Computed values

[PET-OMat-S (machine-learned potential)] W₅MoN₆ (tungsten molybdenum nitride) [P6̄2m, no. 189] (remark: without LO-TO splitting): highest Γ-point phonon frequency = 582 cm^-1
[r²SCAN] Sr₂SeH₂ [I4/mmm, no. 139], at the lattice parameters of Sr₂TeH₂: mean nearest-neighbor separation = 2.713 Å, average of the 20 shortest interatomic distances from the Se site = 3.770 Å
[SG4] ZrTiGe2O8 [Immm], at 5 GPa (remark: without LO-TO splitting): highest Γ-point phonon frequency = 833 cm^-1
[TASK] KCl₂F [P4/mmm, no. 123], at the lattice parameters of RbCl₂F: calculated E_g^dir = 3.224 eV
[PBEsol] PtAl₄Si (platinum aluminum silicide) [P4/mmm, no. 123] (remark: without LO-TO splitting): highest Γ-point phonon frequency = 358 cm^-1
[HSE06] CaGeF₆ [Fm3̄m, no. 225], at the lattice parameters of CaTiF₆: calculated bandgap energy = 8.46 eV
[PBEsol] NaMg₂InSeS₃ [Cm, no. 8]: static dielectric constant ε_0 = 7.2
[r²SCAN] Si₂CGe [P6₃mc, no. 186], biaxially strained by -1.5% in the (0001) plane: phonon-limited in-plane resistivity ρ_ab at 300 K = 34.31 μΩ·cm, 300 K lattice-scattering resistivity along c = 71.91 μΩ·cm, electron-phonon coupling strength λ = 0.377, mean free path l_e of conduction electrons at 300 K = 7.349 nm